Formula	Theory	Remark	out-of-plane migration barrier through the layer, starting at the deepest site [eV]
single Sn atom on free-standing monolayer 1H-WSe2 with a V_WSe3 vacancy complex (one W and three neighbouring Se, cut from the upper face)	rev-vdW-DF2 on r²SCAN+rVV10 geometries	not checked against measurements; assumes that the spin changes freely; leaving the opening costs more	0.73
one Re atom on defect-free freestanding single-layer 1T-ZrS2	r²SCAN+rVV10	not checked against measurements	1.80